Calculated properties

transition-state theory on ωB97M-V//r2SCAN+rVV10 predicts that the reaction Hf(NO3)4 → Hf(NO3)3* + NO3* at a full inhibitor layer of acetic acid (bound by AcOH + OH* → C2H3O2* + H2O; 6.7 per nm²) on amorphous HfO2 with 6.7 OH per nm² (1.19 nm² cell, gas at 10 Pa) (remark: not checked against measurements; a higher saddle may lie on the way; a surface atom is drawn up, over an unknown barrier; no saddle was found; one patch of a glass that a learned potential made; the product can fall back, so it assumes a further step that takes 1 s; the products lie above the transition state; with estimated vibrations) has a log10 of net reaction events per site per second at 150 °C, disregarding competing reactions of -26.7, a log10 of net reaction events per site per second at 250 °C, disregarding competing reactions of -21.7 and a log10 of net reaction events per site per second at 350 °C, disregarding competing reactions of -20.1.